First-principles data

At the r2SCAN+D3(BJ) level, C31H19N3 (No. 9) (under 3 GPa) shows an orientationally averaged effective hole mass (harmonic average) of 2.394 m_0.
According to DFT (r2SCAN), Mn3CoNi4 (I4/mmm) (on the lattice of Mn3PtNi4) has an electronic density of states near the Fermi level (within about 0.2 eV) of 0.561 states/eV per atom, a degree of spin polarisation around EF of -44.35 % and a highest spin moment of any atom of 3.577 Bohr magnetons.
According to MEAM (force field), Co3Fe7 (No. 156) has an elastic tensor component C44 of 53.13 GPa, a Poisson's ratio νH in the Hill approximation of 0.358, a longitudinal wave velocity of the polycrystalline aggregate of 5.716 km/s, a transverse elastic wave velocity in the polycrystal of 2.684 km/s and a Debye temperature from elastic wave velocities of 397.9 K.
At the hybrid DFT (HSE06) level, PbSnIn2Au8Sb4 (No. 65) (strained +3% in shear between [100] and [010]) shows an electronic density of states near the Fermi level (within about 0.4 eV) of 0.378 states/eV per atom, a ΔE vs. the undeformed cell of -0.229 meV per atom and a shear stress τ of -0.090 GPa.
At the MACE-MPA-0 (machine-learned potential) level, In2SnGeTe4 (P1) shows a bulk modulus of 39 GPa.
According to PET-OMAD-S (machine-learned potential), Pb4MgS4Se (No. 160) has a bulk modulus of 55 GPa.
According to DFT (r2SCAN), ordered AuMg0.5Zn0.5 (No. 123) has a density of 12.18 g/cm³, an average nearest-neighbor distance of 2.762 Å, an a of 3.243 Å, a lattice parameter c of 6.270 Å and a mean Mg-site bond distance (CN = 12) of 2.937 Å.
At the DFT (r2SCAN) level, TiNiAl4 (P-1) shows an electronic density of states near the Fermi level (within about 0.4 eV) of 0.481 states/eV per atom and an E − E(F222 ordering) of -105.2 meV per atom.